{"compound": "an adatom of F on free-standing monolayer WSe2 (2H) under 4% biaxial tension", "method": "rev-vdW-DF2", "remark": "not checked against measurements", "neutral defect formation energy referenced to F2 gas [eV]": -0.77}
{"compound": "Mo-site Pb in free-standing 2H-MoS2 single layer", "method": "HSE06", "remark": "the same atoms are lower as another defect; not checked against measurements", "neutral formation energy relative to fcc Pb and bcc Mo [eV]": 7.33}